First-principles data

With RPBE on r2SCAN geometries, we obtain for Nb incorporated on the W sublattice in WN (Pm-3m, no. 221) (remark: not checked against measurements) a heat of solution of niobium (references: bulk Nb and bulk W) of -0.83 eV.

With PBEsol on r2SCAN geometries, we obtain for Ru on N's site in TaN (P-62m) (rich limits set by the pure elements or spontaneous vacancies, ignoring other compounds) (remark: not checked against measurements; may not be converged with the cell's size) a heat of solution of bulk ruthenium at the Ta-rich limit of 5.31 eV and a heat of solution of bulk ruthenium at the N-rich limit of 8.00 eV.

With DFT (r2SCAN), we obtain for Re in an interstitial position in IrO2 (P4_2/mnm, no. 136) (remark: not checked against measurements; it pushes an atom of Ir off its site) a dissolution energy of Re, referenced to bulk Re of 4.12 eV.

Calculations on In on Mo's site in Mo3Si (Pm-3n) with PBEsol on r2SCAN geometries (remark: not checked against measurements) yield a heat of solution of indium (references: bulk In and bulk Mo) of 3.27 eV.